InGaZnO₄ in the amorphous phase, Ga atom (bonded to 4 O; 3.58 Å from the defect) at an O vacancy (charge 0; the missing O was bonded to 1 Ga and 3 Zn; nearest metals Zn at 1.7 Å, Zn at 1.8 Å, Ga at 1.8 Å, Zn at 2.6 Å and In at 3.4 Å)
functional: r²SCAN
remark: such values missed their lab check; a learned potential made the glass
⁷¹Ga quadrupole coupling constant (C_Q): 17.4 MHz
quadrupolar asymmetry: 0.62